Computed values

Compound, Case, Theory, Remark, Attempt frequency ν0 (T = 300 °C) [s⁻¹]
P migration at Pd(100) (toward the bulk), "phosphorus coverage 1.6 nm⁻², from the most favorable site on the surface to the most favorable one at most 2.15 Å beneath it", rev-vdW-DF2, "not checked against measurements; the highest saddle was missed, so the barrier is only a lower bound; the saddle leads to a state with a displaced host atom", 5.2e+12